Computed values

Calculations on an O atom (in F4HMoO; bonded to H and Mo; accepting 2 H bonds from O) of the adsorbed product of the step O-MoF5* + H2O → O-MoF4(OH)* + HF (earlier: MoF6 binds at O-H and loses F as HF) on hydroxylated α-Al2O3(0001), with 15.3 bridging OH per nm² (coverage 0.73 per nm²) with r²SCAN ΔSCF on r²SCAN+rVV10 geometries (remark: its lab check passed, but had no case like this; the product may have lower forms; less sure, as electrons probably drifted into a level that the hole pulls down) yield a core-level O 1s binding energy (from the vacuum level of the adsorbate-free surface, calibrated to one measured line) of 536.90 eV, a core-level O 1s binding-energy shift (relative to the substrate's own line) of 2.66 eV and a final-state (screening) part of the O 1s shift (relative to the substrate's own line) of 0.05 eV.

With r²SCAN ΔSCF on r²SCAN+rVV10 geometries, we obtain for a surface O atom (bonded to 3 Hf, and to Ti of the adsorbate; 1.3 Å below the adsorbate-free surface's top heavy atom) beside the adsorbed product of the step O-H* + Ti(OiPr)4 → O-Ti(OiPr)3* + iPrOH on hydroxyl-covered monoclinic HfO$_{2}$($\bar{1}$11) with OH densities of 2.3 nm⁻² (terminal) and 2.3 nm⁻² (bridging) (areal coverage of 0.76 per square nanometer) (remark: its lab check passed, but had no case like this; the product may have lower forms) a core-level O 1s binding energy (from the vacuum level of the adsorbate-free surface, calibrated to one measured line) of 535.08 eV, a core-level O 1s binding-energy shift (relative to the substrate's own line) of -0.12 eV, an initial-state part of the O 1s shift (relative to the substrate's own line) of -0.12 eV and a final-state (screening) part of the O 1s shift (relative to the substrate's own line) of 0.00 eV.